First-principles data

Task: estimate the DFT-PBEsol result for titanium impurity at the Σ5 (310)[001] symmetric tilt boundary in fcc rhodium (1.09 solute atoms per nm²) (remark: the same calculation in r2SCAN missed its lab check).
Answer: strongest-binding-site segregation energy, relative to the most stable site in bulk Rh (negative if bound) -0.17 eV